Within r²SCAN+rVV10, SiMe3(NHSiMe3) adsorbed on hydroxylated monoclinic HfO2(-111), with 2.3 terminal OH and 2.3 bridging OH per nm² (adsorbed without dissociation, 0.76/nm²) is found to have a net Bader charge on the adsorbate of 0.08 e and a vacuum level shift on adsorption of -0.64 eV.

Within r²SCAN with semicore states, the 24 Ga atoms in low-density a-InGaZnO4 model with ρ = 5.53 g·cm⁻³ (defect-free quenched configuration #3) (remark: such values missed their lab check; a learned potential made the glass) is found to have a mean size of the quadrupole coupling C_Q of ⁷¹Ga (over all) of 17.5 MHz, a mean size of the quadrupole coupling C_Q of ⁷¹Ga (over the 19 bonded to 4 O) of 17.9 MHz and a mean size of the quadrupole coupling C_Q of ⁷¹Ga (over the 5 bonded to 5 O) of 15.7 MHz.